DFT results

Cr3Ge (No. 223), Pb-on-Ge substitution (Pb_Ge), site fraction 1/8; HSE06; N(E) within ~0.4 eV of EF 0.558 states/eV per atom
Ga2ZnMn5 (No. 139); MACE-MPA-0 (machine-learned potential); elastic constant C44 102.7 GPa; Poisson's ratio (Voigt–Reuss–Hill average) 0.289; aggregate compressional wave velocity VP 5.047 km s⁻¹; isotropic aggregate VS 2.748 km s⁻¹; Debye temperature from elastic wave velocities 386.2 K
TaW4Ir5 (P4/mmm); PBEsol; N(E) within ~0.2 eV of EF 0.532 states/eV per atom; arithmetic mean of the Voigt and Reuss shear moduli 195.1 GPa; VRH Young's modulus 493.5 GPa; elastic constant C11 702.2 GPa; elastic constant C12 107.2 GPa; elastic constant C13 231.0 GPa
Sc3S2(11-20) surface (No. 166), 7.1 Å thick; LDA (remark: doubtful: it includes the strain energy of another functional's geometry); E_surf 1.4 J m⁻²
Al3Ni2Nb(110) surface (No. 123), 8.1 Å thick; r²SCAN+rVV10 (remark: doubtful: it includes the strain energy of another functional's geometry); E_surf 2.1 J m⁻²
Pd8Mn (No. 139); SOGGA; N(E) within ~0.4 eV of EF 1.279 states/eV per atom; spin polarisation of the electronic states near the Fermi level 13.63 %; maximum spin magnetic moment on a single atom 3.795 Bohr magnetons
Zr2TiNbN4 (P4mm), C substituting for N (next to 4 Nb, 1 Ti and 1 Zr), 1 in 16; r2SCAN (remark: doubtful); substitution energy 0.8 eV
quadruple perovskite V4Pd3CaO12, Mo-on-vanadium substitution (Mo_V), site fraction 1/8; SCAN+rVV10 (remark: doubtful: it includes the strain energy of another functional's geometry); substitution energy 1.6 eV
PtTeCl2, ultrathin sheet; r²SCAN+D3(BJ)-ATM; ionization potential (IP) 7.1 eV
Al2W3NbN6 (No. 146); PBEsol; K0 259 GPa
Ta3CSe3 (R-3), sheet, 1 layer; vdW-DF3-opt2 (remark: doubtful: the average over energy may be far from the value at the Fermi level itself, and can even change the other way); N(E) within ~0.2 eV of EF 0.351 states/eV per atom
Sn3AlCu4La2 (No. 115); r2SCAN; a 4.387 angstrom; c 10.73 angstrom